DFT results

tetragonal BaLiOH (P4/nmm, #129) was studied in PBEsol, where its ΔEf equals -1.59 eV atom⁻¹.

monoclinic Cd₂Ge₃O₈ (C2/m, #12) was studied in MACE-MPA-0 (machine-learned potential), where its ΔEf equals -1.65 eV atom⁻¹.

triclinic ScSeS (P-1, #2) was studied in r²SCAN, where its harmonic mean of the directional hole effective masses equals 0.330 mₑ, its GH equals 32.71 GPa, its isotropic Young's modulus in the Voigt–Reuss–Hill (VRH) scheme equals 81.74 GPa, its VRH Poisson's ratio equals 0.249 and its longitudinal sound velocity vl (polycrystalline) equals 4.926 km/s.

trigonal ordered Sn₁.₂₅Si₀.₇₅Pb (P3m1, #156) (under 0.5 GPa pressure) was studied in r²SCAN, where its unit cell dimension a equals 4.491 Å, its c lattice constant equals 22.46 Å, its density equals 6.378 g/cm3, its nearest-neighbor distance averaged over all atoms equals 2.708 Å, its shortest center-to-vertex distance in the Pb coordination polyhedron equals 2.704 Å and its maximum distance from Pb to its first-shell neighbors equals 2.990 Å.

Within PBEsol+DMFT, trigonal Nb₂SrSe₆ (P-31m, #162) is found to have a largest persistent d-electron local moment in the paramagnet of 0.000 μ_B and a max. d-shell μ_inst of 1.635 μ_B.

Within r²SCAN, trigonal Pb₂Cd₂Se₃Te (P3m1, #156) is found to have a median of the optical transition energies of 4.286 eV.

orthorhombic Ni₃Nb (Pmmn, #59) (-3% uniaxial deformation along [100]) was studied in optB88-vdW, where its computed electronic band gap equals 0.00 eV.

orthorhombic CuAuPtSc (Pmmm, #47) was studied in PBEsol, where its mean density of states in a window of roughly ±0.2 eV centred on EF equals 0.649 states/eV per atom and its Fermi velocity averaged over the Fermi surface equals 3.833 10⁵ m/s.

NaTaF6 (P42/mcm) was studied in r2SCANh, where its computed smallest valence-to-conduction band gap at the same k-point equals 7.976 eV.

Sn3Pb3C4Ge2 (Pmm2) was studied in LDA (remark: doubtful: it includes the strain energy of another functional's geometry), where its ΔEf equals 1.00 eV atom⁻¹.

Within PBEsol, trigonal SrSiVSbO₈ (P3, #143) (remark: doubtful) is found to have a harmonic mean of the directional hole effective masses of 2.659 mₑ.

Within PET-OMAD-S (machine-learned potential), orthorhombic TaAl₂C₂ (Immm, #71) (under 4.5 GPa pressure) is found to have a V/N of 11.5 Å³/atom.

Within optB88-vdW, tetragonal AlNa₂H₅ (P4/mmm, #123) is found to have a harmonic mean of the directional hole effective masses of 1.034 mₑ.

Within r²SCAN, PbGe9 (I-4m2) (+1% biaxial strain in the (100) plane) is found to have a V/N of 24.8 Å³/atom.

Within MACE-MPA-0 (machine-learned potential), NbMo7 (P4/mmm) is found to have a lowest Γ-point phonon frequency excluding acoustic modes (imaginary reported as negative) of 143.3 cm-1.

Within HSE06, tetragonal CsHBr₂ (I4/mcm, #140) (+2.25% [110]/[001] shear strain) is found to have an electron band mass of 0.37 mₑ.